Calculated properties

r²SCAN gives tin at the [1-10] tilt Σ3 (111) symmetric coincidence-site-lattice grain boundary in BCC W (solute on the W site 2.0 Å away from the interface plane, boundary area of 0.70 nm² per solute atom) (remark: this method missed its lab check) a segregation energy from a substitutional site in bulk W (negative if bound) of -1.12 eV.